Within RPBE, an isolated Nb atom adsorbed at the B-type ledge of Pt(111) (triangular microfacet geometry) (remark: the adatom is metastable, as it's lower once it enters or rearranges the surface) is found to have an energy change on moving from the terrace to the foot of the step of -1.002 eV.
Within HSE06, cation-anion co-doped m-Hf<sub>0.5</sub>Zr<sub>0.5</sub>O<sub>2</sub> (P21/c), La on 3.12% of cation sites, H on 1.56% of anion sites (fully relaxed, single Zr<sub>16</sub>Hf<sub>15</sub>LaO<sub>63</sub>H SQS) (remark: not checked against measurements) is found to have a theoretical VBM–CBM gap (counting any defect levels) of 5.45 eV.
cleavage of MoI<sub>4</sub>* into MoI<sub>3</sub>* + I* on a Mo<sub>3</sub>Si(110) slab terminated by Si and pre-covered by 3.7 N(CH<sub>3</sub>)<sub>2</sub> per nm² (surface cell area 1.35 nm²) was studied in rev-vdW-DF2 (remark: this method missed its lab check on clean surfaces' barriers; the layer rearranges into a higher form than its reference, and a lower one may exist; the barrier may be too high, as the path starts above the reactants' lowest state; the search may have missed a lower arrangement of the layer), where its E<sub>TS</sub> − E<sub>IS</sub>, with the adsorbed reactant as initial state equals 1.14 eV.
Within RPBE//r2SCAN+rVV10, the etch step (*N)2SiF2 + HF(g) + HF(g) → (*N)SiF3 + *NH + HF(g) (HF breaking the Si-N back bond, with a second HF as the proton's relay; once the site has reacted with 1 HF; the site also has a dative bond to *NH2) on β-Si<sub>3</sub>N<sub>4</sub>(0001) with F and NH coverages of 6.0 and 6.0 nm⁻² (1.50 nm² surface cell) (remark: r2SCAN+rVV10 missed its lab check on barriers; a higher saddle may lie on the way; a lower path may exist) is found to have an E<sub>a</sub> (from the adsorbed state) of 2.26 eV and a saddle-point energy relative to the separated-reactant asymptote of 1.77 eV.
The reaction Al(CH3)3(g) + H* → Al(CH3)2* + CH4(g) (exchange with a surface group; the molecule's C atom bonds to the surface group's H atom, and the rest of the molecule stays on the surface) at a surface N adatom on H-covered AlN(0001) with a 2×2 N-adatom reconstruction (1.00 nm² surface cell) was studied in RPBE//r2SCAN+rVV10 (remark: not checked against measurements), where its activation barrier, largest rise from a minimum to a saddle equals 1.47 eV.
Br-substituted γ-InSe (R3m, 3.12% Br on the Se site, 5.3×10²⁰ cm⁻³) (bulk layered crystal, charge-neutral dopants in a periodic supercell, site adjacent to 3 In (upper half of its layer in z), lattice of the undoped host from r2SCAN+rVV10, local symmetry 3m, spin-orbit omitted) was studied in HSE06 on r2SCAN+rVV10 geometries (remark: not checked against measurements; another form is close in energy, and other methods may prefer it), where its ΔE<sub>V</sub> on doping (host-core aligned) equals -0.060 eV, its valence-band-edge spectral weight after doping equals 98 %, its Br-projected weight of the valence-band edge equals 0.7 %, its CBM energy of the doped crystal relative to the pristine CBM, after alignment at the host cores equals -0.088 eV, its conduction-band-edge spectral weight after doping equals 99 % and its Br character of the CBM equals 1.3 %.
Within HSE06, the Si dangling bond with one Ge, one O and one Si neighbour near the interface of HfO<sub>2</sub>/SiO<sub>2</sub> on (001)-oriented Si<sub>0.5</sub>Ge<sub>0.5</sub> strained to Si (0.4 Å into the Si0.5Ge0.5 from interface 4, the lower (001) face of Si0.5Ge0.5 against SiO2, total charge 0, reaction: Si• + H2O → Si-OH + H) (remark: one path at one site in one model; the molecule starts bonded to another atom; the released atom ends up bonded, not free; not checked against measurements) is found to have an E<sub>TS</sub> − E<sub>IS</sub> of 1.44 eV and a reaction energy of -0.16 eV.
the gas-phase ion-pair formation e⁻ + AlMe(acac) → AlMe⁺ + acac⁻ + e⁻ (acac: acetylacetonato) was studied in CCSD(T)//ωB97X-D3(BJ) (remark: not checked against measurements), where its thermodynamic energy threshold E<sub>thr</sub> at 0 K equals 9.11 eV.
Within rev-vdW-DF2, W at the coincidence interface between Rh(111) and bilayer graphene (area per solute 0.81 nm², commensurate at 13:16 surface cells, twist angle of 13.9°, in-plane strains of -1.6% and -1.6% in the graphene) (remark: the same calculation in r2SCAN missed its lab check; an idealized interface, with no sites tried inside the graphene) is found to have a Rice–Wang ΔW<sub>sep</sub> per solute atom (solute on the graphene fracture surface, < 0 if embrittling) of 9.60 eV.
An N atom (bonded to 2 H and C, and to Al of the surface) of intact adsorbed EtNH2 on bare NiAl(110) (coverage 1.08 per nm²) was studied in PBEsol ΔSCF on r2SCAN+rVV10 geometries (remark: not checked against measurements), where its core-level N 1s binding-energy shift (relative to N bonded to 2 H and C in gaseous EtNH2, after adding the adsorbate-free surface's work function) equals 0.13 eV.
An ordered monolayer of the phosphonic acid C4H11O3P (R-PO(OH)2 → RPO3H* + ½ H2, R = butyl) on bare Re(0001) was studied in r2SCAN+rVV10 on rev-vdW-DF2 geometries (remark: not checked against measurements; a small difference, which magnifies errors), where its reaction energy ΔE<sub>r</sub> per molecule inserted into the monolayer (from 3.81 to 4.36 molecules/nm², negative if downhill) equals -3.1 eV and its reaction energy ΔE<sub>r</sub> per molecule inserted into the monolayer (from 4.36 to 5.08 molecules/nm², negative if downhill) equals -3.3 eV.
Within HSE06, an iridium atom occupying a magnesium lattice site in cubic ordered Mg<sub>0.125</sub>Zn<sub>0.875</sub>Se in F-43m, no. 216 (chemically ordered alloy) (remark: spin-orbit coupling matters here, and is left out; less sure for a partly filled d or f shell; the host's gap may be too narrow) is found to have a (0/+) CTL above the VBM of 0.79 eV, a donor ionization energy (0/+) of 1.71 eV, an acceptor ionization energy (−/0) of 2.36 eV and a (−/0) CTL below the CBM of 0.14 eV.
A freestanding (100) thin film (t = 1.07 nm) of cubic Al<sub>2</sub>Sc in Fd-3m, no. 227 (11 atomic layers, Al-terminated on both faces, 300 K, current along the less conductive in-plane <110> axis) was studied in RPBE on rescaled r2SCAN geometries (remark: not checked against measurements), where its width-normalized ballistic conductance at ΔE<sub>F</sub> = -0.2 eV equals 4.75 G₀/nm, its width-normalized ballistic conductance at ΔE<sub>F</sub> = -0.1 eV equals 5.26 G₀/nm, its width-normalized ballistic conductance at ΔE<sub>F</sub> = +0.1 eV equals 5.36 G₀/nm and its width-normalized ballistic conductance at ΔE<sub>F</sub> = +0.2 eV equals 5.80 G₀/nm.
A C atom (bonded to H, 2 C and Ru; one of 3 alike) of intact adsorbed RuCp2 on clean C54-TiSi<sub>2</sub>(001) (adsorbed at a surface density of 0.64 × 10¹⁴ per cm²) was studied in r2SCAN ΔSCF on r2SCAN+rVV10 geometries (remark: not checked against measurements; the thin slab distorts; the surface is metastable, as it has a lower form; partly dissociated, with a bond stretched by over 18%; a bond of the surface opens), where its work-function-corrected C 1s BE shift (adsorbate-free surface Φ added) relative to C bonded to H, 2 C and Ru in gas-phase Ru(C5H5)2 equals -2.12 eV, its initial-state part of the C 1s shift (relative to C bonded to H, 2 C and Ru in gaseous RuCp2, after adding the adsorbate-free surface's work function) equals 0.06 eV and its final-state (screening) part of the C 1s shift (relative to C bonded to H, 2 C and Ru in gaseous RuCp2, after adding the adsorbate-free surface's work function) equals -2.18 eV.
Within ωB97M-V//ωB97X-D3(BJ), gaseous WF5(NiPr2) (name: (diisopropylamido)pentafluorotungsten) (remark: not checked against measurements) is found to have an IE_v of 9.76 eV, a vertical EA of 2.28 eV, an EA_adiab of 2.70 eV and a vertical photodetachment energy of the anion of 3.15 eV.
Within r2SCAN, tetragonal TiAl<sub>3</sub> in I4/mmm, no. 139 (D0₂₂, (001)[010] shear, other stress components relaxed) is found to have a relative change in shear-plane spacing at 1.4% shear strain of 0.0 %, a relative change in shear-plane spacing at 3.5% shear strain of 0.1 %, a relative change in shear-plane spacing at 7% shear strain of 0.4 %, a relative change in shear-plane spacing at 10.5% shear strain of 0.9 %, a relative change in shear-plane spacing at 14% shear strain of 1.7 % and a relative change in shear-plane spacing at 17.5% shear strain of 2.5 %.